TaZnGa$_2$ [No. 123] was studied in r2SCAN meta-GGA, where its mass density equals 10.49 g/cm³, its mean distance to the closest neighbouring atom equals 2.771 Å, its unit-cell parameter a equals 3.981 Å, its c-axis lattice parameter equals 3.855 Å and its ⟨d⟩ from the Ga site to its 12 NNs equals 2.785 Å. Y2CoIr2Pd [C2/m] was studied in r2SCAN meta-GGA (remark: not the ground state), where its mass density equals 11.48 g/cm³, its mean distance to the closest neighbouring atom equals 2.702 Å, its unit-cell parameter a equals 8.662 Å, its b equals 5.434 Å, its c-axis lattice parameter equals 5.265 Å and its lattice parameter β (conventional cell) equals 121.8 deg.